compound; space group; method; result
V3OF11; P-1; r2SCAN+U+rVV10; "in-plane conduction-band effective mass 11 m_0; density of states effective mass for electrons 10 m_0; 300 K effective density of conduction-band states NC 8.1e+20 cm⁻³; splitting between the lowest CB and the next like-spin CB 0.03 eV; energy of the opposite-spin conduction band minimum above the CBM 0.09 eV; hole eff. mass 8.5 m_0"
GeVSe3; P-1; r2SCAN+rVV10; "in-plane conduction-band effective mass 17 m_0; density of states effective mass for electrons 7.6 m_0; 300 K effective density of conduction-band states NC 5.3e+20 cm⁻³; splitting between the lowest CB and the next like-spin CB 0.07 eV; hole eff. mass 7.1 m_0; in-plane mh* 5.2 m_0"
FeSn2(BO3)2; C2/m; r2SCAN+U+rVV10; "in-plane conduction-band effective mass 0.37 m_0; density of states effective mass for electrons 0.57 m_0; 300 K effective density of conduction-band states NC 1.1e+19 cm⁻³; splitting between the lowest CB and the next like-spin CB 1.48 eV; hole eff. mass 25 m_0; in-plane mh* 23 m_0"
triclinic C10H22O4SeSn2; P-1, No. 2; r2SCAN+rVV10; "in-plane conduction-band effective mass 38 m_0; density of states effective mass for electrons 16 m_0; 300 K effective density of conduction-band states NC 1.5e+21 cm⁻³; energy separation to the next conduction band 0.01 eV; hole eff. mass 47 m_0; in-plane mh* 38 m_0"
monoclinic NaGeVSe3; P21/m, No. 11; r2SCAN+rVV10; "in-plane conduction-band effective mass 5.6 m_0; density of states effective mass for electrons 5.2 m_0; 300 K effective density of conduction-band states NC 3e+20 cm⁻³; splitting between the lowest CB and the next like-spin CB 0.00 eV; energy of the opposite-spin conduction band minimum above the CBM 0.76 eV; hole eff. mass 0.67 m_0"
monoclinic CrPTeS3; C2/m, No. 12; r2SCAN+rVV10; "in-plane conduction-band effective mass 0.50 m_0; density of states effective mass for electrons 1.3 m_0; 300 K effective density of conduction-band states NC 3.8e+19 cm⁻³; splitting between the lowest CB and the next like-spin CB 0.21 eV; hole eff. mass 0.92 m_0; in-plane mh* 1.2 m_0"
PbS2O3; Pbca; r2SCAN+rVV10; "in-plane conduction-band effective mass 1.1 m_0; density of states effective mass for electrons 3.7 m_0; 300 K effective density of conduction-band states NC 1.8e+20 cm⁻³; energy separation to the next conduction band 0.00 eV; hole eff. mass 5.6 m_0; in-plane mh* 4.9 m_0"
monoclinic Tl4NpS4; C2/m, No. 12; r2SCAN+rVV10; "in-plane conduction-band effective mass 4.6 m_0; density of states effective mass for electrons 5.9 m_0; 300 K effective density of conduction-band states NC 3.6e+20 cm⁻³; splitting between the lowest CB and the next like-spin CB 0.01 eV; energy of the opposite-spin conduction band minimum above the CBM 0.59 eV; hole eff. mass 0.82 m_0"
TiBrCl; Pmn21; r2SCAN+U+rVV10; "in-plane conduction-band effective mass 5.5 m_0; density of states effective mass for electrons 6.9 m_0; 300 K effective density of conduction-band states NC 4.6e+20 cm⁻³; splitting between the lowest CB and the next like-spin CB 0.00 eV; hole eff. mass 14 m_0; in-plane mh* 9.4 m_0"
monoclinic PbHSe; P21/c, No. 14; r2SCAN+rVV10; "in-plane conduction-band effective mass 0.16 m_0; density of states effective mass for electrons 0.77 m_0; 300 K effective density of conduction-band states NC 1.7e+19 cm⁻³; energy separation to the next conduction band 0.32 eV; hole eff. mass 0.24 m_0; in-plane mh* 0.16 m_0"
triclinic C18H26Mo4N6O14; P-1, No. 2; r2SCAN+rVV10; "in-plane conduction-band effective mass 2.3 m_0; density of states effective mass for electrons 7.6 m_0; 300 K effective density of conduction-band states NC 5.3e+20 cm⁻³; energy separation to the next conduction band 0.11 eV; hole eff. mass 27 m_0; in-plane mh* 43 m_0"
AgHgCl4; P21/c; r2SCAN+rVV10; "in-plane conduction-band effective mass 2.0 m_0; density of states effective mass for electrons 5.1 m_0; 300 K effective density of conduction-band states NC 2.9e+20 cm⁻³; splitting between the lowest CB and the next like-spin CB 3.26 eV; hole eff. mass 2.3 m_0; in-plane mh* 1.5 m_0"
CdAsSe2Cl; C2/m; r2SCAN+rVV10; "in-plane conduction-band effective mass 0.24 m_0; density of states effective mass for electrons 0.56 m_0; 300 K effective density of conduction-band states NC 1e+19 cm⁻³; energy separation to the next conduction band 0.63 eV; hole eff. mass 0.84 m_0; in-plane mh* 0.78 m_0"
orthorhombic Lu(HSeO3)(SeO3)·2H2O; P212121, No. 19; r2SCAN+rVV10; "in-plane conduction-band effective mass 6.0 m_0; density of states effective mass for electrons 12 m_0; 300 K effective density of conduction-band states NC 1e+21 cm⁻³; energy separation to the next conduction band 0.00 eV; hole eff. mass 6.0 m_0; in-plane mh* 4.2 m_0"
orthorhombic Cd(NH2)I; Pmma, No. 51; r2SCAN+rVV10; "in-plane conduction-band effective mass 0.29 m_0; density of states effective mass for electrons 0.30 m_0; 300 K effective density of conduction-band states NC 4.1e+18 cm⁻³; energy separation to the next conduction band 1.61 eV; hole eff. mass 0.76 m_0; in-plane mh* 0.54 m_0"
monoclinic C5H4N2O4Zn; P21/c, No. 14; r2SCAN+rVV10; "in-plane conduction-band effective mass 11 m_0; density of states effective mass for electrons 13 m_0; 300 K effective density of conduction-band states NC 1.2e+21 cm⁻³; energy separation to the next conduction band 0.00 eV; hole eff. mass 5.5 m_0; in-plane mh* 3.9 m_0"
orthorhombic ordered TiI0.5Br1.5; Pmn21, No. 31; r2SCAN+U+rVV10; "in-plane conduction-band effective mass 3.2 m_0; density of states effective mass for electrons 3.7 m_0; 300 K effective density of conduction-band states NC 1.8e+20 cm⁻³; splitting between the lowest CB and the next like-spin CB 0.00 eV; hole eff. mass 11 m_0; in-plane mh* 7.8 m_0"
triclinic C16H16CdN6O8; P-1, No. 2; r2SCAN+rVV10; "in-plane conduction-band effective mass 12 m_0; density of states effective mass for electrons 11 m_0; 300 K effective density of conduction-band states NC 8.7e+20 cm⁻³; energy separation to the next conduction band 0.17 eV; hole eff. mass 25 m_0; in-plane mh* 23 m_0"
monoclinic CeBr3Cl; C2/m, No. 12; r2SCAN+rVV10; "in-plane conduction-band effective mass 44 m_0; density of states effective mass for electrons 41 m_0; 300 K effective density of conduction-band states NC 6.5e+21 cm⁻³; energy separation to the next conduction band 0.00 eV; hole eff. mass 2.6 m_0; in-plane mh* 2.2 m_0"
triclinic C15H12N6O3Zn; P-1, No. 2; r2SCAN+rVV10; "in-plane conduction-band effective mass 11 m_0; density of states effective mass for electrons 9.0 m_0; 300 K effective density of conduction-band states NC 6.7e+20 cm⁻³; energy separation to the next conduction band 0.06 eV; hole eff. mass 4.3 m_0; in-plane mh* 3.2 m_0"
TiSn2Se6; C2/m; r2SCAN+rVV10; "in-plane conduction-band effective mass 0.78 m_0; density of states effective mass for electrons 3.4 m_0; 300 K effective density of conduction-band states NC 1.6e+20 cm⁻³; energy separation to the next conduction band 0.49 eV; hole eff. mass 0.44 m_0; in-plane mh* 0.35 m_0"
monoclinic CdSnBr4; C2/m, No. 12; r2SCAN+rVV10; "in-plane conduction-band effective mass 0.45 m_0; density of states effective mass for electrons 0.73 m_0; 300 K effective density of conduction-band states NC 1.6e+19 cm⁻³; energy separation to the next conduction band 0.34 eV; hole eff. mass 0.90 m_0; in-plane mh* 0.80 m_0"
monoclinic MnNp2Cl8; C2/m, No. 12; r2SCAN+U+rVV10; "in-plane conduction-band effective mass 24 m_0; density of states effective mass for electrons 23 m_0; 300 K effective density of conduction-band states NC 2.7e+21 cm⁻³; splitting between the lowest CB and the next like-spin CB 0.00 eV; hole eff. mass 8.3 m_0; in-plane mh* 5.5 m_0"
Tm2S2ICl; Pmm2; r2SCAN+rVV10; "in-plane conduction-band effective mass 0.63 m_0; density of states effective mass for electrons 0.80 m_0; 300 K effective density of conduction-band states NC 1.8e+19 cm⁻³; energy separation to the next conduction band 0.46 eV; hole eff. mass 0.70 m_0; in-plane mh* 0.47 m_0"
triclinic C7H9N2NaO6; P-1, No. 2; r2SCAN+rVV10; "in-plane conduction-band effective mass 38 m_0; density of states effective mass for electrons 20 m_0; 300 K effective density of conduction-band states NC 2.2e+21 cm⁻³; energy separation to the next conduction band 0.09 eV; hole eff. mass 5.0 m_0; in-plane mh* 3.4 m_0"
C12H12CdI2N2; C2/c; r2SCAN+rVV10; "in-plane conduction-band effective mass 0.74 m_0; density of states effective mass for electrons 2.0 m_0; 300 K effective density of conduction-band states NC 7.1e+19 cm⁻³; energy separation to the next conduction band 0.06 eV; hole eff. mass 2.2 m_0; in-plane mh* 1.5 m_0"
triclinic Mn(PF6)2; P-1, No. 2; r2SCAN+U+rVV10; "in-plane conduction-band effective mass 16 m_0; density of states effective mass for electrons 17 m_0; 300 K effective density of conduction-band states NC 1.8e+21 cm⁻³; splitting between the lowest CB and the next like-spin CB 0.01 eV; mh* (DOS) 35 m_0; effective density of states in the valence band at 300 K 5.2e+21 cm⁻³"
CuCoCl3; C2/m; r2SCAN+U+rVV10; "in-plane conduction-band effective mass 9.1 m_0; density of states effective mass for electrons 8.6 m_0; 300 K effective density of conduction-band states NC 6.3e+20 cm⁻³; splitting between the lowest CB and the next like-spin CB 0.00 eV; hole eff. mass 3.4 m_0; in-plane mh* 2.3 m_0"
monoclinic HgV2Cl4; C2/m, No. 12; r2SCAN+U+rVV10; "in-plane conduction-band effective mass 3.9 m_0; density of states effective mass for electrons 8.4 m_0; 300 K effective density of conduction-band states NC 6.1e+20 cm⁻³; splitting between the lowest CB and the next like-spin CB 0.01 eV; hole eff. mass 0.82 m_0; in-plane mh* 0.55 m_0"
monoclinic NaAlGeSe3; P21/m, No. 11; r2SCAN+rVV10; "in-plane conduction-band effective mass 0.31 m_0; density of states effective mass for electrons 0.90 m_0; 300 K effective density of conduction-band states NC 2.1e+19 cm⁻³; energy separation to the next conduction band 0.77 eV; hole eff. mass 0.86 m_0; in-plane mh* 0.61 m_0"
monoclinic IrBrF2; C2/m, No. 12; r2SCAN+rVV10; "in-plane conduction-band effective mass 1.3 m_0; density of states effective mass for electrons 2.1 m_0; 300 K effective density of conduction-band states NC 7.6e+19 cm⁻³; energy separation to the next conduction band 0.13 eV; hole eff. mass 3.5 m_0; in-plane mh* 3.7 m_0"
monoclinic Tl4Sb2O5; Cm, No. 8; DFT (r2SCAN); "in-plane conduction-band effective mass 0.62 m_0; density of states effective mass for electrons 0.81 m_0; 300 K effective density of conduction-band states NC 1.8e+19 cm⁻³; energy separation to the next conduction band 0.00 eV; hole eff. mass 2.2 m_0; in-plane mh* 3.9 m_0"